DFT results

tetragonal MoLaCsO5 (space group P4/nmm) (under an applied pressure of 3 GPa) was studied in revTPSS, where its theoretical bandgap energy equals 3.18 eV.